Simulation summary

Ba2SrCa in R3m, No. 160 by r2SCAN meta-GGA => calculated band gap 0.0 eV